{"compound": "ordered HgS0.5Te0.5", "space_group": "P3m1", "system": "(0001) biaxial strain, ε = +0.5%", "method": "WC", "theoretical E_gap [eV]": 0.0}